Simulation summary

| crystal | space group | functional | result |
|---|---|---|---|
| Hf2MnFe | P4/mmm | r2SCAN | Im ε_inter at ħω = 3 eV 14; Im ε_inter at ħω = 5 eV 11 |
| ThRuIn | C2/m | r2SCAN | Im ε_inter at ħω = 0.5 eV 70; Im ε_inter at ħω = 0.75 eV 44; Im ε_inter at ħω = 1 eV 28; Im ε_inter at ħω = 1.25 eV 30; Im ε_inter at ħω = 1.5 eV 26; Im ε_inter at ħω = 2 eV 21 |
| SrBiSb | P21/m | r2SCAN+rVV10 | Im ε_inter at ħω = 3 eV 11; Im ε_inter at ħω = 5 eV 6.9 |
| Pt2GaGe | P21/m | r2SCAN | Im ε_inter at ħω = 0.5 eV 34; Im ε_inter at ħω = 0.75 eV 22; Im ε_inter at ħω = 1 eV 20; Im ε_inter at ħω = 1.25 eV 21; Im ε_inter at ħω = 1.5 eV 23; Im ε_inter at ħω = 2 eV 20 |
| KIn4 | I4/mmm | r2SCAN | Im ε_inter at ħω = 3 eV 15; Im ε_inter at ħω = 5 eV 3.1 |
| Y2Pd5In | I4mm | r2SCAN | Im ε_inter at ħω = 3 eV 12; Im ε_inter at ħω = 5 eV 7.5 |
| SrMgAu2Al | I-4m2 | r2SCAN | Im ε_inter at ħω = 0.5 eV 75; Im ε_inter at ħω = 0.75 eV 31; Im ε_inter at ħω = 1 eV 35; Im ε_inter at ħω = 1.25 eV 30; Im ε_inter at ħω = 1.5 eV 23; Im ε_inter at ħω = 2 eV 10 |
| La8Ir3Te4S | R-3m | r2SCAN+rVV10 | Im ε_inter at ħω = 3 eV 14; Im ε_inter at ħω = 5 eV 9.4 |